DFT results

When a C atom (bonded to 3 H and C) of intact adsorbed MeCHO on dehydrated amorphous SiO2 surface exposing strained silicon atoms and bearing 1.4 free OH groups per square nanometer (coverage 0.69 per nm²) is calculated with r2SCAN on r2SCAN+rVV10 geometries (remark: one small patch, and a learned potential made the glass; the surface is metastable, as it has a lower form; at best metastable, as a reacted form is lower), the Bader charge of C (ground state) is -0.08 e.
We ran HSE on a vacant nitrogen site in β-Si3N4 [P6_3/m, hexagonal] (in its lowest form at each charge) (remark: the supercell may bias an open shell's anisotropy; its two charges lie on unlike sites or axes; it may have changed its form; not checked against measurements) and found that its transition level above the valence band top at +1% strain under uniaxial stress along [100] in the most favourable orientation (0/-1) is 3.101 eV.
We ran PBEsol + non-self-consistent spin-orbit coupling on rescaled r2SCAN geometries on a freestanding (100) thin film (t = 3 nm) of Mo [Im-3m, cubic] (19 atomic layers, 300 K, current along [001]) (remark: not checked against measurements) and found that its ballistic conductance per width (Fermi level shifted by -0.2 eV) is 32.6 G₀/nm, its ballistic conductance per width (Fermi level shifted by -0.1 eV) is 29.0 G₀/nm, its ballistic conductance per width (Fermi level shifted by +0.1 eV) is 31.8 G₀/nm and its ballistic conductance per width (Fermi level shifted by +0.2 eV) is 35.6 G₀/nm.
When Hacac adsorbed on Al/Co-terminated CoAl(110) (Hacac: acetylacetone (enol)) is calculated with rev-vdW-DF2, the zero-point energy change on adsorption is -0.01 eV, the net Bader charge on the adsorbate is -1.43 e, the work function change on adsorption (one adsorbate per 0.91 nm²) is -1.02 eV and the highest harmonic wavenumber of the adsorbate is 3180 cm-1.
When copper substituting for molybdenum in 3R-MoS2 is calculated with r2SCAN+rVV10 with HSE06 band edges (remark: such peaks were too low in GaN; this method missed its lab check on levels), the emission peak if radiative (electron capture at charge 0) is 0.93 eV.
When a layer of adsorbed Al(CH3) on aluminum-terminated RuAl (100) (1.07 nm² cell) is calculated with rev-vdW-DF2, the work function (8.4 per nm²) is 4.67 eV, the mean Bader charge per adsorbate (8.4 per nm²) is 0.03 e, the work function (9.3 per nm²) is 4.59 eV and the mean Bader charge per adsorbate (9.3 per nm²) is 0.00 e.
When the gas-phase dissociative electron attachment e⁻ + Si(nPr)(OMe) → Si(OMe)⁻ + nPr is calculated with r2SCAN-D4//ωB97X-D3(BJ) (remark: not checked against measurements), the thermochemical threshold energy at 0 K is 2.07 eV.
We ran PBE0-D3(BJ) on r2SCAN+rVV10 geometries on the reaction Si-O + H2O → Si-OH + H-O of one molecule with one Si-O bond in CaMgSi2O6 glass (at one 1.68 Å bond picked as typical, with the attacked Si bonded to 4 O, and the leaving O to 2 Si and 1 Ca at angles of 89° and 124° to the bond) (remark: a learned potential made the glass) and found that its calculated gap of the cell at Γ (before the molecule comes) is 6.59 eV, its calculated gap of the cell at Γ (with the molecule beside it, before it reacts) is 6.61 eV, its calculated gap of the cell at Γ (at the transition state) is 6.48 eV and its calculated gap of the cell at Γ (in the product) is 6.53 eV.